W2Ni15GaSb2 (R-3m) was studied in r²SCAN, where its elastic shear modulus equals 81 GPa and its elastic modulus equals 216 GPa. Within r2SCAN+rVV10, the (0001) surface of GeSb4Te4 (P-3m1) is found to have a specific surface energy of 0.2 J/m². Within r²SCAN, K2AlF5 (P4/mmm, No. 123) is found to have an elastic shear modulus of 18 GPa and an elastic modulus of 45 GPa. Within r²SCAN, Nb4PtZn2 (Cmmm) is found to have a bulk elastic modulus of 189 GPa. Within r²SCAN, RbIrGa4Ge2 (P4/mmm) is found to have an elastic shear modulus of 18 GPa and an elastic modulus of 49 GPa. ZnHfTe (P4/nmm, No. 129) was studied in r2SCAN+rVV10, where its site magnetic moment (max.) equals 0.09 μ_B, its volume magnetization μ_0M equals 0.04 T and its modulus of the electron spin polarization P(E_F) equals 13 %. Y3O4I (P4/mmm) was studied in r²SCAN, where its elastic shear modulus equals 26 GPa and its elastic modulus equals 70 GPa. Within r²SCAN, Sr5In3 (I4/mcm, No. 140) is found to have a crystal density of 4.09 g/cc, a formation energy with respect to competing phases of 9 meV/atom, a cohesive energy of 2.48 eV/atom and a density of states at the Fermi level of 0.72 per eV per atom. Y6AgBi2 (P-62m) was studied in r²SCAN, where its E_f equals -0.6 eV/atom. CsSc6Zr3Te12 (P-62m, No. 189) was studied in r2SCAN+rVV10, where its elastic shear modulus equals 14 GPa and its elastic modulus equals 36 GPa. Within r²SCAN, CsRbLa2Th2Ti2O12 (P4mm, No. 99) is found to have an elastic shear modulus of 42 GPa and an elastic modulus of 109 GPa. LaTiNbO6 (P2_12_12_1, No. 19) was studied in HSE06, where its theoretical direct band gap equals 4.52 eV. SiSe2 (P2_1/c, No. 14) was studied in an optimally tuned hybrid (PBE-based, with a spin-orbit correction), where its theoretical band gap indirectness (E_dir − E_g) from the optimally tuned hybrid equals 0.00 eV. Within r²SCAN, CsTa9GaTe4 (P4/mmm, No. 123) is found to have a total magnetic moment per atom of 0.0 μ_B/atom. Within PBEsol, ZrTc4Ge2 (P4_2/mnm, No. 136) is found to have a crystal density of 9.59 g/cc, a formation energy with respect to competing phases of 35 meV/atom and a density of states at the Fermi level of 0.57 per eV per atom. Within r²SCAN, LiY6Mg22 (R3m, No. 160) is found to have a crystal density of 2.49 g/cc, a formation energy with respect to competing phases of 22 meV/atom, a cohesive energy of 2.27 eV/atom and a density of states at the Fermi level of 0.64 per eV per atom. Within r²SCAN, CmHf6TaO16 (P1, No. 1) is found to have an elastic shear modulus of 74 GPa and an elastic modulus of 197 GPa. Within RPBE, the Cu2SiTe3(001) surface (I-4m2, No. 119) (slab: large) is found to have an E_ads(H) from RPBE of -0.08 eV, an E_ads(S) from RPBE of 0.10 eV and a DFT-RPBE ΔΔE_ads(H − S) of -0.18 eV. HfTiO4 (C2/m) was studied in r²SCAN, where its elastic shear modulus equals 42 GPa and its elastic modulus equals 118 GPa. Within r²SCAN, Th3PuTiN5 (Imm2, No. 44) (remark: the magnetic order is undecided) is found to have a total magnetic moment per atom of 0.0 μ_B/atom. Within r2SCAN+rVV10, Ba4Sc7HfZr4SbS23 (P1, No. 1) is found to have an E_f of -2.1 eV/atom. Rb2B3C22 (Cmmm) was studied in r²SCAN, where its E_f equals -0.1 eV/atom. PbBi6O8(SO4)3 (P-1, No. 2) was studied in r²SCAN, where its bulk elastic modulus equals 110 GPa. Within r²SCAN, Y27Ge53 (C2, No. 5) is found to have an E_f of -0.7 eV/atom.